Calculated properties

PBEsol+D3(BJ)-ATM gives GeSiC₂ (space group P6̄m2) (ε_[0001] = -0.5%, uniaxial) (remark: without LO-TO splitting) an ω_max(Γ) of 938 cm-1.

EAM (force field) predicts that Co₂PdNi₂ (space group R3̄m) (remark: without LO-TO splitting) has an ω_max(Γ) of 299 cm-1.

DFT (PBEsol) gives cubic ZrC (remark: without LO-TO splitting) an ω_max(Γ) of 440 cm-1. In the lab, it shows a zone-centre TO phonon of 13 THz (zone-centre optical mode, TO and LO not distinguished).

DFT (PBE) predicts that CdZnS2 (space group P3m1) (remark: without LO-TO splitting) has an ω_max(Γ) of 320 cm-1.